Calculated properties

the reaction 2 Ni(iPr-dad)2(g) + 3/2 SiHCl3(g) → Ni2Si(s) + 2 iPr-dad(g) + 1/2 SiCl4(g) + 2 CH3CHCH2(g) + 2 CH2CCH2(g) + 4 HCN(g) + 7/2 H2(g) + 5/2 HCl(g) (iPr-dad: 1,4-diisopropyl-1,4-diazabutadiene) was studied in ωB97M-V with measured sublimation enthalpies and rev-vdW-DF2's formation energy of the solid (remark: this method missed its lab check), where its ΔH(298 K) of reaction equals 10.19 eV.